Computed values

With RPBE//rev-vdW-DF2, we obtain for the reaction MoCp(CO)(NO)* → MoCp(CO)* + NO* on Mo(321) a forward activation barrier from the adsorbed reactant of 0.34 eV.
Calculations on the reaction Ir(acac)(CO)2* → Ir(CO)2* + acac* on Ir(111) precovered with 5.6 CO per nm² (1.61 nm² cell, acac: acetylacetonate) with rev-vdW-DF2 (remark: this method missed its lab check on clean surfaces' barriers; DFT didn't follow the whole path) yield a forward activation barrier from the adsorbed reactant of 1.02 eV and an ETS − E(gas-phase reactant) of -1.08 eV.